Computed values

r²SCAN+rVV10 gives PbSnTe2 (R-3m) a rms displacement along one axis at 298 K (Pb) of 0.137 Å, a rms displacement along one axis at 298 K (Sn) of 0.139 Å and a rms displacement along one axis at 298 K (Te) of 0.106 Å.
r2SCAN meta-GGA predicts that rhombohedral ScCrN₂ (#166) has a rms displacement along one axis at 298 K (Sc) of 0.053 Å, a rms displacement along one axis at 298 K (Cr) of 0.053 Å and a rms displacement along one axis at 298 K (N) of 0.057 Å.
r2SCAN meta-GGA gives KMnP (P4/nmm) a rms displacement along one axis at 298 K (K) of 0.125 Å, a rms displacement along one axis at 298 K (Mn) of 0.096 Å and a rms displacement along one axis at 298 K (P) of 0.096 Å.
r2SCAN meta-GGA gives marcasite-type OsTe₂ a rms displacement along one axis at 298 K (Os) of 0.053 Å and a rms displacement along one axis at 298 K (Te) of 0.059 Å.
r²SCAN+rVV10 predicts that rhombohedral CdAlSbTe (#160) has a rms displacement along one axis at 298 K (Cd) of 0.146 Å, a rms displacement along one axis at 298 K (Al) of 0.113 Å, a rms displacement along one axis at 298 K (Sb) of 0.108 Å and a rms displacement along one axis at 298 K (Te) of 0.123 Å.
r2SCAN meta-GGA gives rhombohedral AuIrS₂ (#166) a rms displacement along one axis at 298 K (Au) of 0.115 Å, a rms displacement along one axis at 298 K (Ir) of 0.060 Å and a rms displacement along one axis at 298 K (S) of 0.070 Å.
r2SCAN meta-GGA gives rhombohedral LiAsF₆ (#148) a rms displacement along one axis at 298 K (Li) of 0.141 Å, a rms displacement along one axis at 298 K (As) of 0.096 Å and a rms displacement along one axis at 298 K (F) of 0.130 Å.
r²SCAN+rVV10 predicts that rhombohedral RbLaS₂ (#166) has a rms displacement along one axis at 298 K (Rb) of 0.129 Å, a rms displacement along one axis at 298 K (La) of 0.091 Å and a rms displacement along one axis at 298 K (S) of 0.102 Å.
r²SCAN+U predicts that orthorhombic NiFeGaO₄ (#74) has a rms displacement along one axis at 298 K (Ni) of 0.062 Å, a rms displacement along one axis at 298 K (Fe) of 0.061 Å, a rms displacement along one axis at 298 K (Ga) of 0.061 Å and a rms displacement along one axis at 298 K (O) of 0.069 Å.
r2SCAN meta-GGA predicts that monoclinic Ca(SCN)₂ (#15) has a rms displacement along one axis at 298 K (Ca) of 0.118 Å, a rms displacement along one axis at 298 K (C) of 0.117 Å, a rms displacement along one axis at 298 K (N) of 0.131 Å and a rms displacement along one axis at 298 K (S) of 0.142 Å.
r²SCAN+U predicts that trigonal Cu₂CoCrO₄ (#164) has a rms displacement along one axis at 298 K (Cu) of 0.092 Å, a rms displacement along one axis at 298 K (Co) of 0.052 Å, a rms displacement along one axis at 298 K (Cr) of 0.057 Å and a rms displacement along one axis at 298 K (O) of 0.065 Å.
r2SCAN meta-GGA predicts that monoclinic ordered In₀.₇₅Ga₀.₂₅N (#8) has a rms displacement along one axis at 298 K (In) of 0.070 Å, a rms displacement along one axis at 298 K (Ga) of 0.068 Å and a rms displacement along one axis at 298 K (N) of 0.074 Å.
r2SCAN meta-GGA gives trigonal SrSiTeO₆ (#149) a rms displacement along one axis at 298 K (Sr) of 0.083 Å, a rms displacement along one axis at 298 K (Si) of 0.065 Å, a rms displacement along one axis at 298 K (Te) of 0.058 Å and a rms displacement along one axis at 298 K (O) of 0.078 Å.
r²SCAN+U gives Li2NiW2O8 (P-1) a rms displacement along one axis at 298 K (Li) of 0.113 Å, a rms displacement along one axis at 298 K (Ni) of 0.071 Å, a rms displacement along one axis at 298 K (W) of 0.060 Å and a rms displacement along one axis at 298 K (O) of 0.079 Å.
r2SCAN meta-GGA gives rhombohedral ZnAlAsSe (#160) a rms displacement along one axis at 298 K (Zn) of 0.110 Å, a rms displacement along one axis at 298 K (Al) of 0.093 Å, a rms displacement along one axis at 298 K (As) of 0.088 Å and a rms displacement along one axis at 298 K (Se) of 0.092 Å.
r²SCAN+U gives rhombohedral Ba₄CaMn₂MoO₁₂ (#160) a rms displacement along one axis at 298 K (Ba) of 0.096 Å, a rms displacement along one axis at 298 K (Ca) of 0.071 Å, a rms displacement along one axis at 298 K (Mn) of 0.069 Å, a rms displacement along one axis at 298 K (Mo) of 0.072 Å and a rms displacement along one axis at 298 K (O) of 0.107 Å.